Zn2SSe in P3m1 by DFT-PBE => lattice constant a 3.952 Å, lattice constant c 19.40 Å
Pd3PtZr4Si4 in Pm, Sc_Zr defect (site 2 of 4), 1 in 8 by AM05 (remark: doubtful: it includes the strain energy of another functional's geometry) => substitution energy 0.2 eV
PbSiC2 in R3m, (11-20) surface, 8.5 Å film by DFT-PBEsol => calculated band gap 0.0 eV
ilmenite-type SnCdO3, (0001) face, 10.0 Å film by DFT-PBEsol => mean distance to the nearest neighbour 2.085 Å, distance between the film's outermost nuclei 7.943 Å, shortest distance between two atoms 2.040 Å
Mg2Zn3Te5 in R3m, (010) surface, 4.4 Å film by PBE+D3 => electron affinity 2.8 eV
Ni2Fe3 in C2/m, (100) face, 11.3 Å film by DFT-PBEsol (remark: doubtful: the cells may differ in a second way, such as a distortion that only some of them made, so their differences needn't come from the stated change) => mean distance to the nearest neighbour 2.359 Å, distance between the film's outermost nuclei 9.778 Å, shortest distance between two atoms 2.315 Å
wurtzite CdSe in P6_3mc, (10-10) face, 11.4 Å film by HSE06@PBE => calculated band gap 1.8 eV [measured: bulk CdSe (P63mc): band gap = 1.8 eV (0 K)]
Pt2Mo-type MoNi2 in Immm, (001) surface, 7.6 Å film by SevenNet-l3i5 (machine-learned potential) => surface energy 2.7 J/m²